transition-state theory on rev-vdW-DF2//r2SCAN+rVV10 (no better than guessing on published processes) predicts that the initial uptake of tricarbonyl(2,3-dimethylbutadiene)ruthenium with no inhibitor on Mo(110), with half a layer of O in threefold hollows (2×1) versus methylated amorphous SiO2 (a model of SiOCH), with 2.8 Si-CH3 and 1.4 OH per nm² (p_precursor = 10 Pa) (remark: this method missed its lab check on sticking probabilities; first steps on ideal surfaces, not a film's selectivity; one patch of a glass that a learned potential made; the limits are for a further step that takes 1 s or no time; the slab may have a lower form; this approach missed its lab check on selectivity; uptake on O-covered Mo may be too high; uptake on SiOCH may be too low) has a lower bound of log₁₀(r_A/r_B) with A = O-covered Mo and B = SiOCH at 350 °C of 6.1.